## orthorhombic Hg₄CdSe₄S in Imm2
r2SCAN results
energy of formation: -0.35 eV per atom